Simulation summary

formula & case & functional & remark & activation barrier from the adsorbed state [eV] & E_TS relative to the separated reactants [eV] \\
\hline
TiN(111) terminated by a full O overlayer where the next N plane would sit, with one H per three O & reaction O-H* + Hf(MeCp)2Me(OMe) → O-Hf(MeCp)2Me* + MeOH (Hf(MeCp)2Me(OMe) = methoxo(methyl)bis(methylcyclopentadienyl)hafnium), surface cell area 1.62 nm² & RPBE//r²SCAN+rVV10 & r2SCAN+rVV10 missed its lab check on barriers; the saddle may be that of another motion & 2.30 & 2.60 \\
aminated monoclinic HfO2(001) with 3.8 × 10¹⁴ cm⁻² bridging NH2 and 3.8 × 10¹⁴ cm⁻² bridging OH & reaction Ru(EtCp)2 → Ru(EtCp)* + EtCp* (Ru(EtCp)2 = bis(ethylcyclopentadienyl)ruthenium), surface cell area 1.06 nm² & rev-vdW-DF2//r²SCAN+rVV10 & r2SCAN+rVV10 missed its lab check on barriers; a lower path may exist; crowded by its periodic images; the slab has a lower form & 3.26 & 2.44 \\